Simulation summary

Within PBEsol ΔSCF on r2SCAN+rVV10 geometries, a surface O atom (bonded to H and Si, and to Mg of the adsorbate; level with the adsorbate-free surface's top heavy atom) beside the adsorbed product of the step O-Mg(EtCp)* + O3 → O-Mg(EtCpO3)* (earlier: Mg(EtCp)2 binds at O-H and loses EtCp as EtCpH) on OH-terminated α-cristobalite SiO2(101) bearing 4.9 single Si–OH groups per square nanometer (0.61 nm⁻² coverage) (remark: its lab check passed, but had no case like this; the product may have lower forms) is found to have a BE(O 1s) relative to E_vac of the surface prior to adsorption (single-line experimental calibration) of 539.69 eV and an O 1s core-level shift with respect to the substrate line of 1.75 eV.